formula; system; method; remark; result
monoclinic P21/c HfO2 with 3.12% cation-site Ba doping and 1.56% of O sites vacant for charge compensation; film constrained in plane to the (001) net of the polar phase, biaxially strained by +3%, own lowest-energy orientation, alloy modeled by one Hf31BaO63 SQS; GGA-PBEsol; not checked against measurements; "shortest axis of the pseudocubic unit cell 5.089 angstrom; intermediate axis length of the pseudocubic unit cell 5.171 angstrom; longest pseudocubic lattice parameter 5.406 angstrom"
O_i in amorphous InGaZnO4 generated with a cooling rate of 3 K/ps; at a site where it rests at charge 0 as a peroxide ion, with O bonded to In at 2.19 Å, In at 2.22 Å, Zn at 2.26 Å, and O bonded to Ga at 2.10 Å, Zn at 2.11 Å; r²SCAN; "a learned potential made the glass; not checked against measurements, and a related check on crystals missed; the RPA puts such levels lower in energy; one site in one model"; trap depth Ec − Et (2−/0) 0.83 eV
bare NiSi(010) slab cut from the Pnma cell with b as its shortest edge; "reaction Ru(tmm)(CO)3 → Ru(tmm)(CO)2* + CO* (with further changes of bonds; Ru(tmm)(CO)3 = tricarbonyl(trimethylenemethane)ruthenium), cell footprint 1.13 nm², gas pressure set to 10 Pa"; transition-state theory on rev-vdW-DF2//r2SCAN+rVV10; "this method missed its lab check on sticking probabilities; a lower, reacted state exists; the adsorbed molecule has a nearly broken bond; the slab has a lower form"; "Arrhenius activation energy of the surface reaction starting from the adsorbed state at 250 °C 0.39 eV; log10 of the first-order rate constant for reaction of the adsorbed species, in s⁻¹, at 250 °C 9.1; log10 of forward reaction events per site per second at 250 °C, disregarding the reverse reaction 4.2"
diamond cubic Si; Be at a substitutional site, charge-state-specific ground-state geometry; HSE06; -; "ΔE_form at ε_vol = -1.5% (hydrostatic), q = -2, EF at VBM -73 meV; ΔE_form at ε_vol = +1.5% (hydrostatic), q = -2, EF at VBM 65 meV; formation energy relative to the unstrained crystal at -2% biaxial strain in the (001) plane, most stable orientation, defect charge -2, Fermi energy at the valence band edge -321 meV; formation energy relative to the unstrained crystal at +2% biaxial strain in the (001) plane, most stable orientation, defect charge -2, Fermi energy at the valence band edge -236 meV; formation energy at -1% strain under [110] uniaxial stress relative to the unstrained crystal, charge state -2, energetically most favourable orientation, Fermi level at the valence band maximum -176 meV; formation energy at +1% strain under [110] uniaxial stress relative to the unstrained crystal, charge state -2, energetically most favourable orientation, Fermi level at the valence band maximum -54 meV"